| compound | system | theory | remark | result |
|---|---|---|---|---|
| low-density a-InGaZnO4 (ρ = 5.24 g/cm³) | O atom (neighbours Ga at 1.81 Å (which has 4 O), Ga at 1.85 Å (4 O), In at 2.08 Å (5 O)), pristine, quenched model 5, 1 eV broadening, energies calibrated against the measured ZnO peak | r2SCAN with a full core hole | not checked against measurements; a learned potential made the glass | cross section at the 1st of 3 maxima in the O K-edge NEXAFS spectrum 1.10 Mb; absolute height of the 2nd of 3 peaks in the oxygen K-edge absorption spectrum 1.11 Mb; absolute height of the 3rd of 3 oxygen K-edge absorption peaks 0.40 Mb |
| amorphous mixed oxide of indium, gallium and zinc in the atomic proportions 3:1:1 | O atom (neighbours In at 2.08 Å (which has 4 O), In at 2.26 Å (4 O), In at 2.26 Å (6 O); 2.29 Å from the defect) at an O vacancy (charge 0; the missing O was bonded to 4 In; nearest metals In at 1.8 Å, In at 1.9 Å, In at 2.3 Å, In at 2.8 Å and Zn at 3.8 Å), spectrum broadened by 1 eV, photon energies calibrated using the experimental ZnO peak | LAK with a full core hole on r2SCAN geometries | not checked against measurements; a learned potential made the glass; the structure isn't a minimum in HSE06; includes a lasting rearrangement of the glass | cross section at the 1st of 4 maxima in the O K-edge NEXAFS spectrum 0.55 Mb; absolute height of the 2nd of 4 peaks in the oxygen K-edge absorption spectrum 0.75 Mb; absolute height of the 3rd of 4 oxygen K-edge absorption peaks 0.61 Mb; photoabsorption cross-section σ at O K-edge peak 4 of 4 0.62 Mb |
| In-Zn-O in the amorphous phase (In:Zn at. ratio 2:1) | O atom (neighbours Zn at 2.01 Å (which has 4 O), In at 2.03 Å (4 O), In at 2.17 Å (6 O), In at 2.23 Å (6 O); 3.92 Å from the defect) at an O vacancy (charge +2; the missing O was bonded to 3 In and 1 Zn; nearest metals In at 2.3 Å, Zn at 2.4 Å, In at 2.7 Å, In at 2.8 Å and In at 3.0 Å), spectrum broadened by 1 eV, photon energies calibrated using the experimental ZnO peak | LAK with a full core hole on r2SCAN geometries | not checked against measurements; a learned potential made the glass; includes a lasting rearrangement of the glass | cross section at the 1st of 3 maxima in the O K-edge NEXAFS spectrum 0.98 Mb; absolute height of the 2nd of 3 peaks in the oxygen K-edge absorption spectrum 0.81 Mb; absolute height of the 3rd of 3 oxygen K-edge absorption peaks 0.60 Mb |
| In-Ga-O in the amorphous phase (In:Ga at. ratio 1:5) | O atom (neighbours Ga at 1.87 Å (which has 4 O), Ga at 1.90 Å (4 O), Ga at 2.03 Å (4 O); 2.38 Å from the defect) at an O vacancy (charge 0; the missing O was bonded to 1 In and 2 Ga; nearest metals Ga at 1.4 Å, In at 1.7 Å, Ga at 2.6 Å, Ga at 3.5 Å and Ga at 3.5 Å), spectrum broadened by 1 eV, photon energies calibrated using the experimental ZnO peak | r2SCAN with a full core hole | not checked against measurements; a learned potential made the glass; includes a lasting rearrangement of the glass | cross section at the 1st of 4 maxima in the O K-edge NEXAFS spectrum 0.95 Mb; absolute height of the 2nd of 4 peaks in the oxygen K-edge absorption spectrum 0.93 Mb; absolute height of the 3rd of 4 oxygen K-edge absorption peaks 0.87 Mb; photoabsorption cross-section σ at O K-edge peak 4 of 4 0.39 Mb |